Formula & Symmetry & System & Functional & Remark & E_surf [J/m2] \\
\hline
SrN (strontium mononitride) & C2/m, #12 & (001)-oriented surface, 19.9 Å film & r2SCAN meta-GGA & - & 0.58 \\
NaCl-type neptunium nitride(001) & - & 4.8 Å film & DFT (PBEsol) & - & 1.50 \\
AlGa3P2Sb2(11-20) & R3m, #160 & 10.2 Å film & DFT (PBEsol) & - & 0.55 \\
AlCo4W(10-10) & P-3m1, #164 & 8.0 Å film & r²SCAN+rVV10 & - & 2.69 \\
Ga2O7V2(110) & C2/m, #12 & 9.7 Å film & r²SCAN+rVV10 & - & 0.90 \\
Fe5O8(110) & C2/m, #12 & 14.3 Å film & HSE06 hybrid DFT & doubtful: it includes the strain energy of another functional's geometry & 0.99 \\
L12 AgCu3(111) & Pm-3m, #221 & 6.4 Å film & DFT (PBEsol) & - & 1.42 \\
O4SnZr(001) & C2/c, #15 & 3.8 Å film & HSE06 hybrid DFT & - & 0.91 \\
Al2MoRu3(101) & P4/mmm, #123 & 8.5 Å film & r2SCAN meta-GGA & - & 2.95 \\
CuO (cupric oxide) & I4/m, #87 & (100)-oriented surface, 3.4 Å film & SevenNet-l3i5 (machine-learned potential) & doubtful & 0.28 \\
Pb5S3Se2(100) & C2/m, #12 & 12.2 Å film & r2SCAN meta-GGA & - & 0.40 \\
Co2Cu5 & Immm & (100) surface, 3.7 Å film & r²SCAN+rVV10 & doubtful: it includes the strain energy of another functional's geometry & 2.28 \\
Ca2N3P(001) & Cmce, #64 & 11.2 Å film & r²SCAN+D3(BJ) & - & 1.53 \\
GeIr2LaSi(100) & I4mm, #107 & 12.4 Å film & r2SCAN meta-GGA & - & 1.60 \\
BeS2Zn(100) & Pna2_1, #33 & 9.3 Å film & PET-OMAD-S (machine-learned potential) & - & 0.55 \\
PtTa(110) & P4/nmm, #129 & 14.2 Å film & MACE-MPA-0 (machine-learned potential) & - & 1.81 \\
AlAuHfNi(10-10) & P-3m1, #164 & 3.7 Å film & WC & doubtful: it includes the strain energy of another functional's geometry & 2.48 \\
PtSnU(10-10) & P-62m, #189 & 12.6 Å film & PBEsol+D3(BJ)-ATM & - & 1.98 \\
Nb4Ta(001) & I4/m, #87 & 4.9 Å film & r2SCAN meta-GGA & - & 2.41 \\
BaCaSb(101) & P4/nmm, #129 & 12.9 Å film & HSE06 hybrid DFT & doubtful: it includes the strain energy of another functional's geometry & 0.43 \\
Hg3Se2Te3Zn2(010) & Cm, #8 & 8.7 Å film & PBEsol+D3(BJ) & doubtful: it includes the strain energy of another functional's geometry & 0.47 \\
AuTiZn2(110) & Fm-3m, #225 & 8.7 Å film & SG4 & doubtful: it includes the strain energy of another functional's geometry & 1.42 \\
YCuZn & P-62m & (10-10) surface, 6.1 Å film & DFT (PBEsol) & - & 1.58 \\
CoFe8(100) & I4/mmm, #139 & 8.4 Å film & DFT (PBEsol) & - & 3.06 \\